Computed values

Q: What does r²SCAN with independent particles and HSE06's gap give for rutile (titanium dioxide)?
A: The Abbe number is 15.9, the polarization anisotropy of the absorption onset is 0.06 eV, the electronic contribution to the relative permittivity at the independent-particle level is 5.99, the theoretical maximum solar cell efficiency for a film 500 nm thick is 0.3 % and the absorption coefficient at 589 nm is 0.00 per μm.
In the lab, it shows an electronic permittivity of 7 (rutile, single crystal, direction not clearly stated).

Q: What does r²SCAN with independent particles and HSE06's gap give for Pb<sub>4</sub>HfTi<sub>3</sub>O<sub>12</sub> in I4mm?
A: The Abbe number is 23.6, the polarization anisotropy of the absorption onset is 0.32 eV, the electronic contribution to the relative permittivity at the independent-particle level is 5.31, the theoretical maximum solar cell efficiency for a film 500 nm thick is 0.2 % and the absorption coefficient at 589 nm is 0.00 per μm.

Task: estimate the r²SCAN with independent particles and HSE06's gap result for Pb<sub>2</sub>TiO<sub>4</sub> in P4<sub>2</sub>/mbc.
Answer: Abbe number 11.5, polarization anisotropy of the absorption onset 0.00 eV, electronic contribution to the relative permittivity at the independent-particle level 5.65, theoretical maximum solar cell efficiency for a film 500 nm thick 4.2 % and absorption coefficient at 589 nm 0.00 per μm

Task: estimate the r²SCAN with independent particles and HSE06's gap result for Be4Si11H21 in P-1.
Answer: Abbe number 10.9 and electronic contribution to the relative permittivity at the independent-particle level 3.87

Task: estimate the r²SCAN with independent particles and HSE06's gap result for mercurous molybdate in P2<sub>1</sub>/c.
Answer: Abbe number 15.5, polarization anisotropy of the absorption onset 0.33 eV, electronic contribution to the relative permittivity at the independent-particle level 4.50, theoretical maximum solar cell efficiency for a film 500 nm thick 1.1 % and absorption coefficient at 589 nm 0.00 per μm